Calculated properties

Within HISS+SOC, the (100) NbLi$_3$O$_4$ surface in I4/mmm (8.2 Å thick layer) is found to have a valence band maximum below the vacuum level of 7.83 eV.